Task: estimate the PET-OMat-S (machine-learned potential) result for orthorhombic ordered MoPdGe₀.₅Si₀.₅ in Pmc2₁ (remark: without LO-TO splitting).
Answer: ω_max(Γ) 377 cm⁻¹

Task: estimate the HSE06 result for monoclinic ordered Y₂Hf₁.₅Zr₁.₅O₉ in Cm.
Answer: computed direct gap Eg,dir 4.518 eV

Task: estimate the MS-B86bl result for ZrPd2Al in P63/mmc (remark: doubtful: it includes the strain energy of another functional's geometry).
Answer: heat of formation -0.91 eV/atom

Task: estimate the PET-OMat-S (machine-learned potential) result for Na2AgTlF6 in R3 (at 5 GPa).
Answer: cell volume per atom 14.3 A^3/atom

Task: estimate the r2SCAN result for cubic Sr₂NbIrO₆ in Fm3̄m (remark: without LO-TO splitting).
Answer: ω_max(Γ) 848 cm⁻¹

Q: What does BEEF-vdW give for Ru3Co2Ag5 in R-3m?
A: The N(E) within ~0.2 eV of EF is 1.231 states/eV per atom, the spin polarization around the Fermi energy is -38.69 % and the max. atomic spin moment ms is 1.880 Bohr magnetons.

Q: What does PBEsol+DMFT give for ZrTiGe in P-62m (at 10 GPa)?
A: The computed energy band gap is 0.00 eV.

Task: estimate the HSE06 result for tetragonal Ag₂MgSiO₄ in I4̄ (pressure: 8 GPa).
Answer: cell volume per atom 12.2 A^3/atom

Task: estimate the WC result for hexagonal FeCo₅Ge₃ in P6₃/mcm.
Answer: N(E) within ~0.4 eV of EF 1.032 states/eV per atom, spin polarization around the Fermi energy -25.89 % and max. atomic spin moment ms 2.342 Bohr magnetons

Task: estimate the HSE06 result for triclinic ordered CuGa₂S₃I₀.₅Br₀.₅ in P1 (pressure: 6 GPa).
Answer: cell volume per atom 20.2 A^3/atom

Q: What does r2SCAN give for NaAlSSe in R3m (remark: doubtful)?
A: The mh* (harmonic average over directions) is 0.521 m0.

Q: What does r2SCAN give for rhombohedral Ge₅Si₂ in R3m (pressure: 4.5 GPa)?
A: The average electron effective mass is 0.26 m0.